* 2H-aluminium nitride, substitutional Zn impurity at the Al site neighboring a N monovacancy, charge -1, spin 1/2, about Cs symmetry, nucleus: N with 4 Al at 1.87 to 1.91 Å, 4.84 Å from the atom with the most spin, mean of 2 alike: PBEsol on HSE06 geometries isotropic hyperfine parameter A_iso of ¹⁴N 16.0 MHz, ¹⁴N anisotropic hyperfine constant b (A∥ = a + 2b) 1.50 MHz, ¹⁴N NQCC 0.16 MHz, Voronoi spin population of the atom 0.039 electrons